With PBEsol on HSE06 geometries, we obtain for Zn on Al's site next to Zr on Al's site in wurtzite AlN [P63mc] (charge -1, spin 1/2, about Cs symmetry, nucleus: Al with 4 N at 1.86 to 1.91 Å, 3.32 Å from the atom with the most spin, mean of 2 alike) (remark: the isotropic part lacks core polarization) an a_iso(²⁷Al) of 12.7 MHz and a ²⁷Al dipolar hyperfine coupling b (A∥ = a_iso + 2b) of 1.29 MHz.

Calculations on the reaction Ga-N-H* + Ti(NMe2)4 → Ga-N-Ti(NMe2)3* + HNMe2 (next cycle's ligand exchange; following N-H* + GaMe3 → N-GaMe2* + CH4 and then N-GaMe2* + NH3 → N-GaMe(NH2)* + CH4 and then N-GaMe(NH2)* + NH3 → N-Ga(NH2)2* + CH4; the grafted Ga is bonded to one N and one NH2 of the surface) on (0001) face of β-Si3N4 bearing 6.0 NH2 and 6.0 NH per 100 Å² (1.50 nm² cell) with r2SCAN+rVV10 yield a ΔZPE‡ relative to the adsorbed pre-reaction complex of -0.13 eV, a change in zero-point energy from the separated reactants to the transition state of -0.08 eV, a zero-point energy correction to the adsorption energy before reaction of 0.05 eV and a zero-point energy correction to the reaction energy (separated reactants to separated products) of 0.02 eV.

Calculations on a single Bi adatom on Zn(0001) with r2SCAN+rVV10 (remark: this method missed its lab check on barriers) yield a ΔE_hop, easy direction of 0.105 eV.

With HSE06//r2SCAN+rVV10, we obtain for Ge(111), with one Cl on each top Ge atom, after adsorbing 1.6 Cl per nm² (1.25 nm² cell) (remark: a rebuilt layer, which a real surface needn't reach; r2SCAN+rVV10 missed its lab check on level shifts) a HOMO level of the slab's upper half relative to vacuum of -6.52 eV and a LUMO energy of the top half of the slab with respect to the vacuum level of -5.53 eV.

Calculations on monolayer GaSe-type AlTe on a polar α-In2Se3-type In2S3 monolayer (1×1 on 1×1 cells, the polar layer strained to fit, as the polar layer's dipole switches from away from GaSe-type AlTe to toward it) with rev-vdW-DF2 (remark: not checked against measurements; rough, as the gap is nearly or fully closed; sensitive to the choice of valence shells) yield an energy change per unit area of 3.24 meV Å⁻².

With LAK ΔSCF on r2SCAN geometries, we obtain for the metal atom (of those within 4 Å) whose 1s level changes most at interstitial H (charge +1) in amorphous InZnO_x (In/Zn = 1/2) (remark: not checked against measurements; a learned potential made the glass; some sites aren't minima in HSE06; some sites include a lasting rearrangement of the glass) a 1-sigma scatter of the Zn 2p core-electron binding energy shift (ΔCEBE) across 21 sites where the atom concerned is zinc of 0.24 eV.

Calculations on an O atom (bonded to 2 In and 1 Ga; 2.89 Å from the defect) at an O vacancy holding two H (charge 0; as two H on metals; the missing O was bonded to 4 In; nearest metals In at 2.2 Å, In at 2.2 Å, In at 2.3 Å, In at 2.4 Å and Ga at 3.7 Å) in amorphous InGaO_x (In/Ga = 2/1) with DFT (r2SCAN) (remark: not checked against measurements; a learned potential made the glass; with the core hole its sign may differ) yield an initial-state O 1s core-level shift (CLS) from the mean O binding energy in the defect-free film of 0.06 eV and an O 1s binding energy shift without final-state effects, relative to the same atom in the absence of the defect of 0.07 eV.

Calculations on Au on Si's site in 3C-SiC [F-43m] (net spin 1 μB at charge +2 and 2 μB at charge +1) with HISS (remark: such values missed their lab check) yield a spectral width of the emission at T = 0 K (e⁻ capture, initial q = +2) of 0.32 eV.

With r2SCAN-D4/SMD//B3LYP-D4, we obtain for the aqueous cleavage of the Al-O bond of Al(OH)2(H2O)-OAl(OH)2(H2O) (a cluster model of Al2O3) by HBr (3 further explicit waters, etchant at 1 mol/L, its parts already together, direct path with no adduct) (remark: this method missed its lab check; the change with temperature is unreliable; the metal has fewer neighbors than in many solids, so may react far more easily than its film; the metal may hold too few waters; ωB97M-V's barriers on metals are below measured ones; forms with a further bridge, which can be much lower, were left out) a log10 k (Eyring, per bond, k in s⁻¹, 80 °C, 1 M preassociated etchant) of 3.6.

Calculations on the reaction Ir(EtCp)(chd)* → Ir(EtCp)* + chd* on Ir(111) precovered with 5.0 O per nm² (1.61 nm² cell, chd: 1,3-cyclohexadiene) with optB88-vdW//rev-vdW-DF2 (remark: the same calculation in rev-vdW-DF2 missed its lab check on clean surfaces' barriers; an adsorbed state may be short-lived; the path may rise further; only an estimate, as no saddle converged) yield a forward activation barrier from the adsorbed reactant of 0.09 eV.

With PBEsol on HSE06 geometries, we obtain for Os replacing Ga (OsGa) in monoclinic Ga2O3 (charge +2, spin 3/2, on the Ga site with 6 O at a mean 2.00 Å, about Cs symmetry, nucleus: Ga with 6 O at 1.90 to 2.19 Å, 3.17 Å from the atom with the most spin, mean of 2 alike) a ⁶⁹Ga quadrupole coupling constant of 12.7 MHz and a net unpaired spin inside the atomic Voronoi polyhedron of 0.010 electrons.

With r2SCAN ΔSCF, we obtain for an O atom (neighbours Ga at 1.87 Å (which has 6 O), In at 2.08 Å (6 O), In at 2.12 Å (5 O); 3.84 Å from the defect) at an O vacancy (charge +2; the missing O was bonded to 2 In and 2 Zn; nearest metals In at 1.8 Å, Zn at 2.0 Å, Zn at 2.3 Å, In at 3.0 Å and Ga at 3.3 Å) in amorphous In-Ga-Zn oxide (In:Ga:Zn = 2:3:1) (remark: not checked against measurements; a learned potential made the glass; without the cell's charged background, about 0.2 eV higher per unit of positive charge) an O 1s XPS binding energy shift vs. the mean over O atoms in the defect-free film of -0.71 eV.

Calculations on Pt replacing Mo (PtMo) in hexagonal MoTe2 (with the pure elements as reservoirs) with rev-vdW-DF2 with HSE06 band edges (remark: not checked against measurements) yield a defect formation enthalpy with the Fermi energy at midgap of 2.02 eV and a defect charge state q (EF at midgap) of 0.00 e.

Calculations on BeCu [Pm-3m] (in shear on (112) along [-1-11], other stresses relaxed) with DFT (r2SCAN) (remark: the structure may change to another form before the highest stress) yield a strain perpendicular to the slip plane at a shear strain of 31.5% of 6.7 % and a strain perpendicular to the slip plane at a shear strain of 35% of 6.7 %.

With r2SCAN-D4//ωB97X-D3(BJ), we obtain for the gas-phase reaction Ru(cod)(CO)2 + CH3OH → RuH(CH3O)(cod)(CO)2 (cod: 1,5-cyclooctadiene) (remark: the same calculation in ωB97M-V missed its lab check on activation energies) an activation enthalpy at 298 K relative to the separated reactants on the singlet surface of 56.6 kJ/mol.

Calculations on the nearest metal to an H on metal at interstitial H (charge -1) in amorphous Ga-Zn oxide (Ga:Zn = 2:1) with LAK ΔSCF on r2SCAN geometries (remark: not checked against measurements; a learned potential made the glass; without the cell's charged background, about 0.2 eV higher per unit of positive charge; some sites include a lasting rearrangement of the glass; most sites probably have a lower form) yield a Zn 2p BE shift vs. the defect-free film's Zn mean (lowest of 8 Zn sites) of -0.33 eV and a highest zinc 2p binding-energy shift among the 8 sites occupied by zinc, with that element's mean in the defect-free film taken as zero of 0.74 eV.

Calculations on one impact of a neutral 25 eV Ar atom on hydroxylated monoclinic HfO2(001), with 7.6 bridging OH per nm², after adding 7.6 HF per nm² (incident along the normal, on a line that passes 1.80 Å from H 0.1 Å above the top and 0.96 Å from F 0.9 Å below the top, slab at 0 K, depths below the host's highest atom, negative above it) with r2SCAN molecular dynamics (remark: the total energy wasn't well conserved; one trajectory, not a mean) yield a change in potential energy ΔU at t = 1.2 fs of -0.05 eV, a change in potential energy ΔU at t = 7.1 fs of 0.06 eV, a change in potential energy ΔU at t = 13 fs of 0.99 eV, a change in potential energy ΔU at t = 19 fs of 5.28 eV, a change in potential energy ΔU at t = 22.8 fs of 9.13 eV and a change in potential energy ΔU at t = 27.1 fs of 9.36 eV.

Calculations on the band of the rock of CH3 bonded to C (mixed with the C-C stretch of CH3 bonded to C; the 2nd highest in wavenumber of 3 such; 3 modes per cell) at the reacting site after the step N-H* + Hf(NEtMe)4 → N-Hf(NEtMe)3* + HNEtMe on NH2-functionalized (101) face of α-cristobalite SiO2 (4.9 groups/nm²) (1.6 nm² cell) with DFT (PBEsol) (remark: such values missed their lab check in r2SCAN+rVV10; one of several forms of this termination; the product may have lower forms) yield an ω_harm (intensity-weighted mean) of 1043 cm^-1.

Calculations on Zr on In's site in wurtzite InN [P63mc] (charge +1, no free-carrier scattering, 1e20 defects/cm³, averaged over directions) with PBEsol (partly with r2SCAN force constants) + T-matrix and Boltzmann transport (remark: the same calculation in r2SCAN missed its lab check on dopants that give free carriers; the defect's scattering is probably a little low; the host's gap nearly or wholly closes in this functional) yield a phononic thermal conductivity kph at 200 K of 124 W/(m·K), a phononic thermal conductivity kph at 400 K of 58.7 W/(m·K) and a phononic thermal conductivity kph at 600 K of 37.9 W/(m·K).

Calculations on solid Cr(C2HF2N)(CO)5 (C2HF2N has SMILES [C-]#[N+]C(F)F) (molecular crystal, space group P-1, 2 formula units per primitive cell) with r2SCAN-D4//rev-vdW-DF2 (remark: the same calculation in rev-vdW-DF2 missed its lab check on differences between like compounds; melting and decomposition are ignored; this method overstates metal-organics' vapor pressures, on average over tenfold; a very soft mode may overstate the entropy and pressure) yield a log10 of the -75 °C saturation vapor pressure in Pa of -4.0, a log10 of the -25 °C saturation vapor pressure in Pa of 0.7, a log10 of the 25 °C saturation vapor pressure in Pa of 3.8 and a sublimation temperature at 1 Torr vapor pressure of 268 K.

With harmonic transition-state theory on RPBE//rev-vdW-DF2, we obtain for the reaction Al(iPr-amd)(CH3)* → Al(iPr-amd)* + CH3* on Al-terminated NiAl(100) (iPr-amd: N,N'-diisopropylacetamidinate) (remark: a much lower path may exist) a log10 of the forward rate constant in s⁻¹ at 200 °C of 12.8, a log10 of the forward rate constant in s⁻¹ at 300 °C of 13.1, a log10 of the forward rate constant in s⁻¹ at 400 °C of 13.1 and a common logarithm of the rate constant of the back reaction in s⁻¹ per site, at 300 °C and unit coverages of 12.5.

With PBE0-D3(BJ)//ωB97X-D3(BJ), we obtain for the gas-phase dissociative ionization e⁻ + MgCl(NiPr2) → Mg(NiPr2) + Cl⁺ + 2 e⁻ (remark: not checked against measurements) a minimum energy thermochemically required for the reaction at 0 K of 17.80 eV.

With ωB97M-V/SMD//B3LYP-D4, we obtain for Si-Ge bond breaking by H2O, with assistance from NH3, in the water-solvated SiH(GeH3)(OH)-GeH3 cluster model of SiGe (3 further explicit waters, etchant at 1 mol/L, associative path) (remark: this method missed its lab check) a Gibbs free energy of the reactant complex relative to the separated reactants at 25 °C of 18.8 kJ/mol, a ΔG at 25 °C from the separated reactants to the first transition state (Si–O bond formation with hydrogen transfer) of 49.8 kJ/mol, a Gibbs free energy of the first intermediate (adduct) relative to the separated reactants at 25 °C of 42.5 kJ/mol, a ΔG of the second intermediate vs. separated reactants (bond broken, new group bound to the center, 25 °C) of 10.3 kJ/mol, a free energy of the third activated complex (H transfer) relative to the sum of the individual reactant free energies at 25 °C of 27.0 kJ/mol and a free energy of the product complex with respect to the isolated reactants at 25 °C of -64.1 kJ/mol.

With r2SCAN with HSE06 band edges, we obtain for Pd on B's site in cubic BAs [F-43m] (in the growth that favours it most, with chemical potentials relative to the elements of -1.03 eV for Pd and -0.24 eV for B) (remark: not checked against measurements) a formation energy at the VBM for charge state +1 of 3.06 eV, a formation energy at the VBM for charge state 0 of 3.69 eV, a formation energy at the VBM for charge state -1 of 4.95 eV, a formation energy at the VBM for charge state -2 of 7.17 eV and a defect formation enthalpy with the Fermi energy at midgap of 3.69 eV.

Calculations on the splitting of adsorbed AlCl3 into adsorbed AlCl2 and one chlorine adatom on Al-terminated Al3Ta(110) with aluminum predeposited at an areal density of 17.2 atoms/nm² (1.4 nm² cell) with harmonic transition-state theory on r2SCAN+rVV10//rev-vdW-DF2 (remark: the same calculation in rev-vdW-DF2 missed its lab check on clean surfaces' barriers; the saddle has no imaginary mode on a rigid slab; may be too fast, as any rise to the separated fragments isn't counted) yield a log10 of the forward rate constant in s⁻¹ at 200 °C of 8.3, a log10 of the forward rate constant in s⁻¹ at 300 °C of 9.1, a log10 of the forward rate constant in s⁻¹ at 400 °C of 9.7 and a log10 γ at 300 °C, γ = reaction probability per gas-surface collision of 0.0.

With ωB97X-D3(BJ), we obtain for the transition state of the gas-phase reaction Hf(MeCp)2(CH3)2 + SiH(NH2)3 → HfH(MeCp)2(CH3) + Si(CH3)(NH2)3 (singlet path; second reactant: a molecular model of a hydride on nitride; surface modeled: silicon nitride) a r(Hf–C) for the bond being broken of 2.76 Å, a MBO(Hf–C) for the breaking bond of 0.20, a r(Si–H) for the bond being broken of 1.70 Å, a MBO(Si–H) for the breaking bond of 0.39, a length of the developing hafnium–hydrogen bond of 1.88 Å and a Mayer bond order of the forming Hf-H bond of 0.54.

With DFT (r2SCAN), we obtain for Sb replacing Hf (SbHf) in HfO4Zr [Pc] (net spin 1 μB at charge -2 and 0 μB at charge -3, in a metastable form at charge -3) (remark: one charge is never the lowest (negative U); the same atoms are lower as another defect; the host also self-traps holes; from an extrapolated curve; such barriers missed their lab check, and real ones can be far lower) a Marcus barrier for valence-band hole capture by the -3 charge state of 1.83 eV.

Calculations on thermal ALD of RuSi on Ru/Si-terminated CsCl-type RuSi(110) from Ru(Me-amd)2(CO)2, then SiH3CH3 (doses: 10 Pa for 2 s then 100 Pa for 10 s, with 5 s purges, Me-amd: N,N'-dimethylacetamidinate) with a mean-field microkinetic model on r2SCAN+rVV10//rev-vdW-DF2 (worse than guessing on published processes) (remark: this model missed its lab check; growth from the precursor alone may be false; the model has no sink for the precursor's carbon, so any that stays limits growth; saturation is unsure, as dense layers rebuild the surface; no growth of RuSi, with solid C favoured; that may be false, as this functional puts deposition too far uphill) yield a net areal density of Ru atoms added per cycle at 100 °C of 0.0064 atoms/nm².

Calculations on GaN(10-10) with one OH on each top Ga and one H on each top N, after adsorption of 1.0 HCl per nm² (0.99 nm² cell) with rev-vdW-DF2//r2SCAN+rVV10 (remark: a rebuilt layer, which a real surface needn't reach) yield a ΔV_vac relative to the unmodified surface, referenced to the bulk-like potential in the slab interior of 0.03 eV.

With LAK on r2SCAN geometries, we obtain for an O atom (bonded to 3 In and 1 Zn; 2.81 Å from the defect) at interstitial H (charge -1; as a hydroxyl; nearest metals Zn at 2.4 Å, In at 2.5 Å, Zn at 2.8 Å, Zn at 2.8 Å and Zn at 2.9 Å) in amorphous In-Zn oxide (In:Zn = 2:1) (remark: such values missed their lab check; a learned potential made the glass; it may ionize in a larger cell; metals trap two of the electrons, and in HSE06 such forms are almost never as stable as charge +1; includes a lasting rearrangement of the glass; the sign means little, as η is near 1) an electric quadrupole coupling constant C_Q of the O-17 nucleus of -1.68 MHz.

Calculations on a Zn atom (bonded to 4 O and 1 H; to 4 O without the defect; 2.08 Å from the defect) at interstitial H (charge -1; as H on metal; nearest metals Zn at 1.9 Å, In at 1.9 Å, Zn at 2.1 Å, Zn at 2.2 Å and In at 3.4 Å) in a-InGaZnO (In:Ga:Zn = 2:1:3) with LAK on r2SCAN geometries (remark: such values missed their lab check; a learned potential made the glass; usually not the lowest form at this charge; includes a lasting rearrangement of the glass) yield a ⁶⁷Zn quadrupole coupling constant (C_Q) of -26.6 MHz.

Calculations on one CO molecule in hydrogenated amorphous silicon carbide (SiC:H) with 42% H (modelled as Si40C44H60) (at one cell's bottleneck, in a ring of 9 Si and 9 C atoms, centred 1.61 Å from the nearest atom of the undisturbed glass, closest contact C to H 1.85 Å) with r2SCAN on r2SCAN+rVV10 geometries (remark: not checked against measurements; the glass is a bond-switching model; for the intact gas, which may also react with the glass) yield an Ea for permeation (highest transition state on the easiest route through the glass vs. the free gas) of 2.00 eV and a migration energy Em (deepest site to the peak of the lowest-barrier path across the glass) of 2.10 eV.